Computed values

clean In₀.₅Ga₀.₅As(110), surface Ga atom (bonded to 3 As, and to O of the adsorbate; 0.4 Å below the adsorbate-free surface's top heavy atom) beside reacted H2O2 (split into OH (on As) and OH (on Ga)), coverage 0.69 × 10¹⁴ cm⁻² by r2SCAN on r2SCAN+rVV10 geometries (remark: the alloy is an ordered stand-in; other products may be lower) → ground-state partial charge on Ga from Bader analysis 1.00 e, q_Bader(Ga) with the core hole (hole charge included) 0.99 e
beta-gallium oxide, interstitial Li paired with a Be-on-Ga substitution, defect charge 0, Ga site with CN = 4, host d(Ga–O) = 1.84–1.87 Å by r²SCAN → Ga Bader charge averaged over 2 atoms located 3.6 Å from the center of the defect 1.99 e, net atomic charge from Bader analysis for one O atom 3.8 Å from the center of the defect -1.31 e, Ga Bader charge averaged over 3 atoms located 3.8 Å from the center of the defect 1.90 e, Ga Bader charge averaged over 2 atoms located 3.9 Å from the center of the defect 1.99 e, net atomic charge from Bader analysis for one O atom 4.6 Å from the center of the defect -1.30 e
bare GaN(10-10), surface Ga atom (bonded to 3 N, and to N of the adsorbate; level with the adsorbate-free surface's top heavy atom; one of 2 alike) beside the adsorbed product of the step N2H4 → NHNH2* + H* (N2H4 dissociates at a bond to H), coverage 1.01 per nm² by r2SCAN on r2SCAN+rVV10 geometries (remark: the product may have lower forms) → ground-state partial charge on Ga from Bader analysis 1.60 e, q_Bader(Ga) with the core hole (hole charge included) 1.91 e, peak-to-peak variation of the initial-state gallium 2p3/2 shift among like atoms 0.08 eV
cubic hafnium carbide (Fm3̄m), interstitial Ga by r²SCAN → QTAIM atomic charge q(Ga) 0.72 e, local magnetic moment on Ga 0 μB, defect relaxation volume 19.4 Å3, shortest Ga-C interatomic distance 2.01 angstrom, shortest Ga-Hf interatomic distance 2.36 angstrom
zinc-blende GaAs (F-43m), C on As's site next to Si on Ga's site, charge 0, atom: Ga with 1 C at 2.10 Å and 3 As at 2.50 to 2.53 Å, 2.1 Å from the defect by r²SCAN → ground-state q_Bader(Ga) 0.81 e, Bader charge difference Δq of Ga (defective minus pristine crystal) 0.14 e
an extra Ga atom in amorphous Ta2O5, charge +3, mean over cells by r²SCAN (remark: a learned potential made the glass) → Bader charge of gallium (Ga) at the beginning of the diffusion hop 2.02 e, net spin moment at the start of migration 0.0 μB, minimum Ga–neighbour separation at the beginning of the migration path 1.82 angstrom, strain energy of the glass in the initial state of migration 5.04 eV
Ga on W's site in amorphous W2C, mean over sites by r²SCAN (remark: a learned potential made the glass) → Bader effective charge of Ga, positive for electron loss 0.33 e, volume of the Bader basin of Ga 12.3 Å3, Ga magnetic moment 0 μB, distance from Ga to its nearest neighbor 2.25 angstrom
orthorhombic dimolybdenum carbide (Pbcn), Ga diffusion via vacancies, substituting for Mo, with an Mo vacancy partner, cell setting a < c < b by r²SCAN → Bader charge of Ga in the lowest-energy configuration 0.46 e, μ(Ga) in the lowest-energy state 0 μB, defect-induced volume change upon relaxation, lowest-energy state -1.8 Å3, d_min(Ga-C) in the lowest-energy configuration 2.01 angstrom, d_min(Ga-Mo) in the lowest-energy configuration 2.52 angstrom
Ga on Zr's site in amorphous Cu50Zr50, mean over sites by r²SCAN (remark: a learned potential made the glass) → Bader effective charge of Ga, positive for electron loss -0.44 e, volume of the Bader basin of Ga 18.8 Å3, Ga magnetic moment 0 μB, distance from Ga to its nearest neighbor 2.61 angstrom